Relaxed structures from a DFT study of Mn at the coincidence interface of Rh(111) with TiN(001)

They can include metastable forms and reference structures, such as a clean host or a free molecule. Learned potentials proposed many of the starting structures, and made any amorphous part.

A periodic cell (MnN44Rh95Ti44, net moment 2.5 μB), relaxed in r2SCAN with the first 38 atoms held:
184
Lattice="-2.6874 9.3093 0 -10.7495 0 0 0.4083 1.3822 21.9983" pbc="T T T"
N -6.881 10.196 18.382
Ti -6.222 1.343 18.542
N -8.317 1.757 18.542
N -1.761 2.547 18.546
Ti -3.831 2.932 18.534
N -5.904 3.469 18.491
Ti -7.936 3.831 18.547
N -10.029 4.297 18.529
N -3.457 5.067 18.523
Ti -5.543 5.539 18.524
N -7.606 6.022 18.494
N -11.761 6.814 18.474
N -5.158 7.612 18.507
Ti -7.256 8.15 18.543
N -9.307 8.539 18.509
Ti -4.852 9.744 18.547
Ti -10.439 2.173 18.62
Ti -1.404 4.754 18.635
Ti -9.648 6.369 18.592
Ti -3.11 7.27 18.577
Ti -11.348 8.917 18.623
N -2.752 9.334 18.558
Rh -2.211 2.111 20.636
Rh -3.568 4.478 20.612
Rh -7.611 6.613 20.608
Rh -4.902 6.829 20.635
Rh -8.946 8.991 20.632
Rh -7.676 2.021 20.659
Rh -6.253 4.283 20.658
Rh -3.489 9.085 20.696
Rh -4.891 2.052 20.825
Rh -9.053 4.38 20.77
Rh -6.227 9.084 20.819
Rh -2.175 6.724 20.885
Rh -10.283 2.064 21.022
Rh -0.878 4.394 21.004
Rh -10.323 6.718 20.964
Rh -11.631 9.037 21.001
Rh -6.69 4.525 0.899
Rh -8.051 6.851 0.945
Rh -8.05 2.21 0.96
Rh -5.346 2.222 0.961
Rh -2.687 2.226 1.022
Rh -9.367 4.547 1.044
Rh -4.017 4.575 0.957
Rh -5.34 6.895 0.978
Rh -9.404 9.181 0.956
Rh -6.692 9.212 0.989
Rh -10.702 6.891 1.12
Rh -2.657 6.866 1.101
Rh -12.04 9.214 1.147
Rh -4.016 9.197 1.058
Rh -10.698 2.222 1.157
Rh -1.304 4.541 1.154
Rh -5.364 3.766 3.136
Rh -6.704 6.082 3.146
Rh -6.695 1.439 3.179
Rh -4.031 1.438 3.172
Rh -1.335 1.427 3.224
Rh -8.022 3.768 3.193
Rh -2.69 3.765 3.217
Rh -9.351 6.098 3.236
Rh -4.04 6.096 3.185
Rh -8.046 8.415 3.182
Rh -5.378 8.416 3.188
Rh -2.659 8.413 3.25
Rh -9.35 1.447 3.285
Rh -10.698 3.773 3.282
Rh -12.051 6.092 3.272
Rh -10.697 8.426 3.279
Rh -10.719 0.663 5.41
Rh -5.38 0.656 5.402
Rh -2.683 0.651 5.366
Rh -6.717 2.981 5.423
Rh -4.036 2.985 5.369
Rh -1.319 2.99 5.388
Rh -8.048 5.313 5.45
Rh -5.382 5.313 5.359
Rh -2.668 5.308 5.372
Rh -6.728 7.635 5.381
Rh -4.012 7.632 5.371
Rh -8.027 0.66 5.492
Rh -9.371 3 5.474
Rh -10.712 5.327 5.476
Rh -12.052 7.644 5.451
Rh -9.379 7.641 5.499
Rh -2.676 2.203 7.5
Rh -4.027 4.538 7.494
Rh -2.665 6.84 7.534
Rh -5.368 6.872 7.505
Rh -6.728 9.186 7.546
Rh -4.017 9.187 7.521
Rh -10.739 2.217 7.569
Rh -5.376 2.194 7.573
Rh -6.711 4.523 7.607
Mn -1.329 4.527 7.553
Rh -12.076 9.185 7.631
Rh -8.018 2.217 7.735
Rh -9.36 4.553 7.723
Rh -10.729 6.889 7.713
Rh -8.05 6.859 7.689
Rh -9.372 9.187 7.78
Rh -3.98 1.436 9.701
Rh -1.331 1.426 9.741
Rh -5.306 3.75 9.731
Rh -2.669 3.745 9.696
Rh -4.03 6.063 9.69
Rh -5.353 8.4 9.683
Rh -9.464 1.417 9.796
Rh -10.814 3.737 9.757
Rh -1.404 6.027 9.773
Rh -6.644 6.052 9.782
Rh -2.719 8.387 9.771
Rh -10.827 8.447 10.041
Rh -7.957 8.361 10.017
Rh -6.657 1.407 10.074
Rh -8.061 3.744 10.091
Rh -9.461 6.093 10.091
Ti -1.734 2.633 12.034
Ti -3.439 5.085 11.989
Ti -5.111 7.584 12.01
Ti -4.131 0.843 12.074
Ti -8.371 1.756 12.12
Ti -5.876 3.424 12.105
Ti -10.073 4.266 12.11
Ti -7.601 5.972 12.117
Ti -11.805 6.851 12.099
Ti -2.744 9.448 12.077
N -6.27 1.33 12.189
N -7.971 3.855 12.209
N -9.674 6.372 12.201
N -7.249 8.085 12.168
Ti -9.331 8.531 12.166
N -11.381 8.919 12.179
N -10.423 2.19 12.316
N -3.804 3.005 12.3
N -1.382 4.71 12.325
N -5.513 5.527 12.292
N -3.08 7.235 12.296
N -4.785 9.78 12.283
N -6.869 10.198 14.243
Ti -6.269 1.328 14.292
N -8.341 1.74 14.276
Ti -10.424 2.17 14.335
N -1.74 2.586 14.307
Ti -3.801 3.001 14.287
N -5.894 3.43 14.268
Ti -7.979 3.858 14.312
N -10.054 4.284 14.289
Ti -1.382 4.722 14.307
N -3.448 5.12 14.308
Ti -5.518 5.546 14.294
N -7.607 5.972 14.265
Ti -9.689 6.381 14.3
N -11.761 6.822 14.275
Ti -3.093 7.247 14.296
N -5.16 7.659 14.267
Ti -7.233 8.085 14.287
N -9.319 8.51 14.261
Ti -11.404 8.924 14.315
N -2.716 9.358 14.285
Ti -4.78 9.769 14.288
N -6.267 1.326 16.414
Ti -8.345 1.736 16.412
Ti -1.74 2.583 16.44
N -3.817 3.004 16.435
Ti -5.898 3.45 16.386
N -7.974 3.862 16.433
Ti -10.05 4.278 16.437
Ti -3.442 5.107 16.443
N -5.526 5.546 16.435
Ti -7.612 6.003 16.392
N -9.682 6.402 16.434
Ti -11.76 6.818 16.432
Ti -5.158 7.638 16.404
N -7.239 8.09 16.415
Ti -9.32 8.528 16.378
Ti -2.72 9.355 16.433
N -4.794 9.767 16.439
Ti -6.867 10.188 16.36
N -10.416 2.161 16.482
N -1.374 4.692 16.478
N -3.085 7.231 16.457
N -11.396 8.939 16.451

A slab (MnN44Rh95Ti44, net moment 0.1 μB), relaxed in r2SCAN with the first 38 atoms held:
184
Lattice="-2.6874 9.3093 0 -10.7495 0 0 0 0 32.61" pbc="T T F"
N -4.193 0.887 12.735
N -5.904 3.469 12.844
N -7.606 6.022 12.847
N -11.761 6.814 12.827
N -0.064 0.025 12.911
Ti -2.164 0.435 12.9
Ti -6.222 1.343 12.895
N -8.317 1.757 12.895
N -1.761 2.547 12.899
Ti -3.831 2.932 12.887
Ti -7.936 3.831 12.899
N -10.029 4.297 12.882
N -3.457 5.067 12.876
Ti -5.543 5.539 12.877
Ti -9.648 6.369 12.945
Ti -3.11 7.27 12.93
N -5.158 7.612 12.86
Ti -7.256 8.15 12.896
N -9.307 8.539 12.862
Ti -10.439 2.173 12.973
Ti -1.404 4.754 12.988
Ti -11.348 8.917 12.976
Rh -7.676 2.021 15.012
Rh -2.211 2.111 14.989
Rh -6.253 4.283 15.011
Rh -3.568 4.478 14.965
Rh -7.611 6.613 14.961
Rh -4.902 6.829 14.988
Rh -8.946 8.991 14.985
Rh -3.489 9.085 15.049
Rh -9.053 4.38 15.123
Rh -4.891 2.052 15.178
Rh -2.175 6.724 15.238
Rh -6.227 9.084 15.172
Rh -10.323 6.718 15.317
Rh -10.283 2.064 15.375
Rh -11.627 4.394 15.357
Rh -11.631 9.037 15.354
N -2.106 0.466 6.51
N -6.268 1.318 6.505
N -10.417 2.162 6.524
N -3.818 3.008 6.507
N -7.977 3.857 6.516
N -1.376 4.699 6.519
N -5.53 5.546 6.509
N -9.686 6.393 6.515
N -3.086 7.237 6.518
N -7.242 8.084 6.502
N -11.396 8.933 6.518
Ti -0.032 0.046 6.689
Ti -4.186 0.891 6.657
Ti -8.345 1.738 6.686
Ti -1.737 2.585 6.685
Ti -5.9 3.433 6.671
Ti -10.052 4.276 6.686
Ti -3.449 5.12 6.682
Ti -7.612 5.971 6.677
Ti -11.762 6.815 6.679
Ti -5.16 7.659 6.674
Ti -9.325 8.509 6.676
N -4.187 0.892 8.623
N -5.897 3.43 8.644
N -5.164 7.662 8.65
N -0.032 0.045 8.669
Ti -2.11 0.463 8.67
Ti -6.264 1.319 8.665
N -8.344 1.738 8.664
Ti -10.417 2.161 8.695
N -1.741 2.584 8.665
Ti -3.82 3.006 8.666
Ti -7.976 3.856 8.678
N -10.053 4.276 8.664
Ti -1.375 4.699 8.682
N -3.451 5.123 8.663
Ti -5.53 5.547 8.669
N -7.609 5.969 8.653
Ti -9.688 6.393 8.678
N -11.76 6.815 8.655
Ti -3.084 7.235 8.68
Ti -7.241 8.087 8.661
N -9.321 8.509 8.651
Ti -11.398 8.932 8.685
Ti -4.186 0.886 10.699
Ti -5.902 3.45 10.719
Ti -7.619 5.996 10.734
Ti -5.155 7.638 10.73
Ti -9.326 8.521 10.732
Ti -0.033 0.042 10.761
N -2.106 0.458 10.8
N -6.27 1.323 10.792
Ti -8.345 1.738 10.752
N -10.417 2.158 10.837
Ti -1.737 2.578 10.755
N -3.818 3.003 10.791
N -7.976 3.859 10.809
Ti -10.055 4.281 10.769
N -1.373 4.693 10.83
Ti -3.437 5.101 10.754
N -5.529 5.545 10.795
N -9.684 6.399 10.814
Ti -11.759 6.814 10.769
N -3.086 7.234 10.817
N -7.243 8.088 10.789
N -11.397 8.936 10.827
Rh -6.303 1.26 17.306
Rh -3.589 1.296 17.342
Rh -7.637 3.6 17.313
Rh -4.929 3.615 17.322
Rh -6.273 5.917 17.258
Rh -3.604 5.969 17.319
Rh -7.631 8.242 17.305
Rh -4.928 8.286 17.335
Rh -0.926 1.28 17.411
Rh -2.276 3.622 17.378
Rh -8.954 5.934 17.384
Rh -8.941 1.288 17.491
Rh -10.294 3.611 17.501
Rh -11.647 5.933 17.502
Rh -13.002 8.257 17.453
Rh -10.289 8.274 17.461
Rh -4.93 0.501 19.529
Rh -2.258 0.513 19.548
Rh -6.272 2.834 19.523
Rh -3.602 2.837 19.54
Rh -7.602 5.154 19.52
Rh -4.936 5.164 19.504
Rh -6.276 7.48 19.511
Rh -10.317 0.507 19.599
Rh -7.602 0.512 19.598
Rh -8.945 2.837 19.613
Rh -0.919 2.838 19.593
Rh -10.29 5.165 19.618
Rh -2.272 5.165 19.585
Rh -11.647 7.491 19.619
Rh -8.938 7.485 19.573
Rh -3.614 7.493 19.564
Rh -4.933 2.044 21.762
Rh -10.305 2.061 21.787
Rh -7.607 2.065 21.785
Rh -2.255 2.057 21.764
Rh -11.65 4.391 21.782
Rh -8.948 4.39 21.783
Rh -6.269 4.379 21.763
Rh -3.601 4.387 21.759
Rh -10.289 6.722 21.795
Rh -7.606 6.706 21.762
Rh -4.945 6.716 21.756
Rh -2.248 6.716 21.781
Rh -11.644 9.047 21.794
Rh -8.953 9.038 21.776
Rh -6.279 9.035 21.754
Rh -3.593 9.038 21.774
Rh -3.594 1.273 23.946
Rh -0.904 1.288 23.943
Rh -4.924 3.596 23.949
Rh -2.245 3.619 23.945
Rh -3.596 5.937 23.945
Rh -4.941 8.266 23.947
Rh -8.957 1.289 23.959
Rh -6.265 1.273 23.96
Rh -10.308 3.608 23.955
Rh -7.613 3.621 23.959
Rh -11.647 5.938 23.958
Rh -8.945 5.944 23.964
Rh -6.274 5.941 23.951
Rh -12.994 8.266 23.952
Rh -10.293 8.267 23.968
Mn -7.613 8.259 23.967
Rh -10.305 0.509 26.1
Rh -7.608 0.507 26.108
Rh -4.927 0.496 26.105
Rh -2.25 0.503 26.094
Rh -8.958 2.839 26.107
Rh -6.274 2.833 26.108
Rh -3.583 2.831 26.099
Rh -0.902 2.834 26.101
Rh -4.93 5.149 26.1
Rh -10.304 5.161 26.105
Rh -7.614 5.171 26.111
Rh -2.245 5.169 26.102
Rh -11.651 7.493 26.106
Rh -8.953 7.493 26.109
Rh -6.275 7.489 26.098
Rh -3.588 7.49 26.098

A slab (MnN44Rh95Ti44, net moment 1 μB), relaxed in r2SCAN with the first 38 atoms held:
184
Lattice="-2.6874 9.3093 0 -10.7495 0 0 0 0 32.61" pbc="T T F"
N -4.193 0.887 12.735
N -5.904 3.469 12.844
N -7.606 6.022 12.847
N -11.761 6.814 12.827
N -0.064 0.025 12.911
Ti -2.164 0.435 12.9
Ti -6.222 1.343 12.895
N -8.317 1.757 12.895
N -1.761 2.547 12.899
Ti -3.831 2.932 12.887
Ti -7.936 3.831 12.899
N -10.029 4.297 12.882
N -3.457 5.067 12.876
Ti -5.543 5.539 12.877
Ti -9.648 6.369 12.945
Ti -3.11 7.27 12.93
N -5.158 7.612 12.86
Ti -7.256 8.15 12.896
N -9.307 8.539 12.862
Ti -10.439 2.173 12.973
Ti -1.404 4.754 12.988
Ti -11.348 8.917 12.976
Rh -7.676 2.021 15.012
Rh -2.211 2.111 14.989
Rh -6.253 4.283 15.011
Rh -3.568 4.478 14.965
Rh -7.611 6.613 14.961
Rh -4.902 6.829 14.988
Rh -8.946 8.991 14.985
Rh -3.489 9.085 15.049
Rh -9.053 4.38 15.123
Rh -4.891 2.052 15.178
Rh -2.175 6.724 15.238
Rh -6.227 9.084 15.172
Rh -10.323 6.718 15.317
Rh -10.283 2.064 15.375
Rh -11.627 4.394 15.357
Rh -11.631 9.037 15.354
N -2.106 0.467 6.51
N -6.268 1.318 6.505
N -10.417 2.162 6.524
N -3.818 3.009 6.507
N -7.977 3.857 6.516
N -1.377 4.699 6.519
N -5.53 5.546 6.509
N -9.686 6.394 6.515
N -3.086 7.237 6.518
N -7.242 8.084 6.502
N -11.397 8.933 6.517
Ti -0.032 0.047 6.689
Ti -4.186 0.892 6.657
Ti -8.345 1.738 6.686
Ti -1.738 2.586 6.685
Ti -5.9 3.433 6.671
Ti -10.052 4.276 6.686
Ti -3.449 5.121 6.682
Ti -7.612 5.972 6.677
Ti -11.762 6.815 6.679
Ti -5.16 7.659 6.674
Ti -9.325 8.509 6.676
N -4.187 0.892 8.623
N -5.897 3.431 8.644
N -5.164 7.662 8.65
N -0.032 0.045 8.669
Ti -2.11 0.464 8.67
Ti -6.264 1.319 8.665
N -8.344 1.738 8.664
Ti -10.417 2.161 8.694
N -1.741 2.584 8.665
Ti -3.82 3.006 8.666
Ti -7.976 3.856 8.678
N -10.053 4.277 8.664
Ti -1.375 4.7 8.682
N -3.451 5.124 8.662
Ti -5.53 5.548 8.669
N -7.609 5.97 8.653
Ti -9.688 6.394 8.678
N -11.76 6.816 8.655
Ti -3.084 7.235 8.68
Ti -7.241 8.087 8.661
N -9.321 8.509 8.651
Ti -11.398 8.932 8.684
Ti -4.186 0.887 10.699
Ti -5.902 3.45 10.719
Ti -7.619 5.997 10.734
Ti -5.155 7.638 10.73
Ti -9.326 8.522 10.732
Ti -0.033 0.042 10.762
N -2.106 0.459 10.8
N -6.27 1.324 10.792
Ti -8.345 1.739 10.752
N -10.417 2.158 10.837
Ti -1.737 2.578 10.755
N -3.818 3.004 10.791
N -7.976 3.859 10.808
Ti -10.055 4.281 10.769
N -1.373 4.693 10.83
Ti -3.437 5.102 10.754
N -5.529 5.545 10.794
N -9.684 6.399 10.814
Ti -11.759 6.814 10.769
N -3.086 7.234 10.817
N -7.243 8.088 10.789
N -11.397 8.937 10.827
Rh -6.307 1.256 17.309
Rh -3.591 1.292 17.345
Rh -7.641 3.595 17.306
Rh -4.934 3.611 17.322
Rh -6.278 5.914 17.26
Rh -3.607 5.964 17.316
Rh -7.637 8.238 17.3
Rh -4.931 8.283 17.337
Rh -0.924 1.274 17.414
Rh -2.278 3.616 17.377
Rh -8.958 5.932 17.389
Rh -8.95 1.289 17.494
Rh -10.296 3.606 17.502
Rh -11.651 5.93 17.501
Rh -13.005 8.256 17.454
Rh -10.293 8.272 17.464
Rh -4.937 0.497 19.525
Rh -6.277 2.831 19.52
Rh -3.606 2.833 19.538
Rh -7.607 5.155 19.526
Rh -4.941 5.158 19.501
Rh -6.28 7.473 19.505
Rh -10.319 0.5 19.608
Rh -7.601 0.504 19.602
Rh -2.269 0.503 19.558
Rh -8.948 2.835 19.619
Rh -0.926 2.83 19.593
Rh -10.297 5.159 19.617
Rh -2.276 5.159 19.583
Rh -11.652 7.483 19.616
Rh -8.945 7.479 19.578
Rh -3.617 7.485 19.561
Rh -4.947 6.706 21.75
Rh -6.281 9.032 21.742
Rh -4.941 2.046 21.758
Rh -10.314 2.059 21.79
Rh -7.613 2.051 21.783
Rh -2.261 2.053 21.764
Rh -11.656 4.386 21.781
Rh -8.953 4.377 21.773
Rh -6.279 4.375 21.759
Rh -3.608 4.381 21.756
Rh -10.302 6.712 21.796
Rh -7.616 6.702 21.769
Rh -2.252 6.709 21.779
Rh -11.659 9.045 21.78
Rh -8.959 9.029 21.782
Rh -3.6 9.029 21.773
Rh -3.596 1.268 23.937
Rh -0.912 1.272 23.947
Rh -4.939 3.598 23.947
Rh -2.253 3.605 23.94
Rh -3.601 5.932 23.941
Rh -12.997 8.262 23.949
Rh -4.948 8.257 23.94
Rh -8.966 1.28 23.963
Rh -6.275 1.261 23.963
Rh -10.308 3.611 23.952
Rh -7.621 3.603 23.959
Rh -11.649 5.938 23.962
Rh -8.96 5.946 23.981
Rh -6.285 5.931 23.952
Rh -7.632 8.245 23.974
Rh -10.297 8.255 23.983
Rh -10.308 0.498 26.105
Rh -7.623 0.515 26.114
Rh -4.934 0.512 26.109
Rh -2.259 0.497 26.097
Rh -8.972 2.843 26.114
Rh -6.277 2.816 26.118
Rh -3.591 2.824 26.101
Rh -0.911 2.824 26.103
Rh -10.328 5.146 26.108
Rh -7.605 5.148 26.114
Rh -4.937 5.149 26.105
Rh -2.252 5.149 26.101
Rh -11.677 7.477 26.107
Rh -6.258 7.463 26.106
Rh -3.595 7.483 26.106
Mn -8.966 7.481 26.265

A slab (MnN44Rh96Ti44, net moment 4.5 μB), relaxed in r2SCAN with the first 38 atoms held:
185
Lattice="-2.6874 9.3093 0 -10.7495 0 0 0 0 32.61" pbc="T T F"
N -4.193 0.887 12.735
N -5.904 3.469 12.844
N -7.606 6.022 12.847
N -11.761 6.814 12.827
N -0.064 0.025 12.911
Ti -2.164 0.435 12.9
Ti -6.222 1.343 12.895
N -8.317 1.757 12.895
N -1.761 2.547 12.899
Ti -3.831 2.932 12.887
Ti -7.936 3.831 12.899
N -10.029 4.297 12.882
N -3.457 5.067 12.876
Ti -5.543 5.539 12.877
Ti -9.648 6.369 12.945
Ti -3.11 7.27 12.93
N -5.158 7.612 12.86
Ti -7.256 8.15 12.896
N -9.307 8.539 12.862
Ti -10.439 2.173 12.973
Ti -1.404 4.754 12.988
Ti -11.348 8.917 12.976
Rh -7.676 2.021 15.012
Rh -2.211 2.111 14.989
Rh -6.253 4.283 15.011
Rh -3.568 4.478 14.965
Rh -7.611 6.613 14.961
Rh -4.902 6.829 14.988
Rh -8.946 8.991 14.985
Rh -3.489 9.085 15.049
Rh -9.053 4.38 15.123
Rh -4.891 2.052 15.178
Rh -2.175 6.724 15.238
Rh -6.227 9.084 15.172
Rh -10.323 6.718 15.317
Rh -10.283 2.064 15.375
Rh -11.627 4.394 15.357
Rh -11.631 9.037 15.354
Mn -7.223 8.087 4.534
N -2.089 0.48 6.527
N -6.28 1.337 6.528
N -10.419 2.163 6.533
N -3.816 3.008 6.509
N -7.978 3.856 6.518
N -1.374 4.697 6.528
N -5.517 5.526 6.532
N -9.7 6.381 6.53
N -3.082 7.233 6.52
N -7.243 8.082 6.512
N -11.399 8.936 6.519
Ti -4.188 0.963 6.625
Ti -7.611 5.9 6.646
Ti -5.1 7.632 6.634
Ti -9.382 8.533 6.641
Ti -0.023 0.064 6.689
Ti -8.342 1.758 6.691
Ti -1.725 2.583 6.689
Ti -5.9 3.432 6.679
Ti -10.064 4.277 6.69
Ti -3.451 5.1 6.686
Ti -11.77 6.797 6.68
N -4.187 0.892 8.615
N -5.896 3.43 8.649
N -7.608 5.969 8.646
N -5.162 7.66 8.639
Ti -7.24 8.087 8.603
N -9.322 8.509 8.642
N -0.033 0.046 8.67
Ti -2.121 0.449 8.662
Ti -6.261 1.303 8.668
N -8.344 1.738 8.668
Ti -10.418 2.158 8.704
N -1.739 2.582 8.669
Ti -3.815 3.001 8.676
Ti -7.98 3.86 8.687
N -10.054 4.277 8.668
Ti -1.372 4.702 8.691
N -3.45 5.122 8.667
Ti -5.532 5.564 8.673
Ti -9.677 6.406 8.671
N -11.759 6.814 8.657
Ti -3.083 7.239 8.681
Ti -11.4 8.927 8.685
Ti -4.186 0.883 10.701
Ti -5.901 3.449 10.722
Ti -7.617 5.997 10.736
Ti -5.159 7.641 10.733
Ti -9.325 8.52 10.734
Ti -0.033 0.042 10.762
N -2.106 0.458 10.799
N -6.27 1.324 10.793
Ti -8.343 1.739 10.753
N -10.417 2.158 10.84
Ti -1.739 2.578 10.757
N -3.818 3.001 10.793
N -7.975 3.861 10.81
Ti -10.053 4.281 10.771
N -1.373 4.693 10.833
Ti -3.44 5.102 10.755
N -5.529 5.543 10.796
N -9.684 6.398 10.813
Ti -11.758 6.813 10.77
N -3.088 7.235 10.816
N -7.243 8.087 10.78
N -11.395 8.936 10.825
Rh -6.304 1.256 17.311
Rh -3.591 1.291 17.346
Rh -7.638 3.594 17.308
Rh -4.932 3.61 17.323
Rh -6.275 5.913 17.262
Rh -3.606 5.964 17.318
Rh -7.633 8.237 17.301
Rh -4.93 8.283 17.338
Rh -0.925 1.276 17.406
Rh -2.277 3.616 17.378
Rh -8.955 5.93 17.388
Rh -8.946 1.287 17.49
Rh -10.294 3.606 17.502
Rh -11.649 5.929 17.503
Rh -13.004 8.255 17.453
Rh -10.291 8.271 17.463
Rh -4.932 0.497 19.529
Rh -6.274 2.83 19.524
Rh -3.603 2.831 19.54
Rh -7.604 5.153 19.529
Rh -4.937 5.157 19.504
Rh -6.276 7.474 19.509
Rh -10.319 0.501 19.602
Rh -7.601 0.503 19.603
Rh -2.262 0.504 19.554
Rh -8.944 2.831 19.614
Rh -0.922 2.83 19.594
Rh -10.293 5.156 19.619
Rh -2.273 5.158 19.585
Rh -11.65 7.485 19.618
Rh -8.942 7.478 19.572
Rh -3.614 7.486 19.564
Rh -4.934 2.047 21.76
Rh -2.256 2.049 21.765
Rh -10.306 2.057 21.789
Rh -7.609 2.055 21.783
Rh -11.652 4.382 21.785
Rh -8.949 4.382 21.785
Rh -6.271 4.374 21.761
Rh -3.601 4.379 21.76
Rh -10.299 6.71 21.793
Rh -7.609 6.7 21.764
Rh -4.938 6.703 21.752
Rh -2.249 6.706 21.781
Rh -11.648 9.04 21.794
Rh -8.954 9.031 21.777
Rh -6.28 9.028 21.756
Rh -3.594 9.03 21.775
Rh -3.591 1.27 23.945
Rh -0.905 1.276 23.947
Rh -4.931 3.598 23.95
Rh -2.25 3.602 23.945
Rh -6.271 5.926 23.949
Rh -3.594 5.927 23.945
Rh -4.936 8.252 23.946
Rh -8.959 1.281 23.964
Rh -6.269 1.273 23.959
Rh -10.304 3.608 23.959
Rh -7.61 3.603 23.962
Rh -11.65 5.933 23.959
Rh -8.954 5.932 23.962
Rh -12.996 8.258 23.954
Rh -10.301 8.261 23.965
Rh -7.614 8.252 23.953
Rh -10.308 0.501 26.106
Rh -7.616 0.501 26.115
Rh -4.927 0.492 26.11
Rh -2.245 0.496 26.1
Rh -8.96 2.831 26.113
Rh -6.272 2.822 26.114
Rh -3.588 2.82 26.101
Rh -0.902 2.827 26.102
Rh -4.93 5.147 26.105
Rh -10.306 5.157 26.11
Rh -7.615 5.151 26.115
Rh -2.246 5.154 26.102
Rh -11.651 7.484 26.109
Rh -8.959 7.482 26.115
Rh -6.271 7.473 26.108
Rh -3.589 7.479 26.102
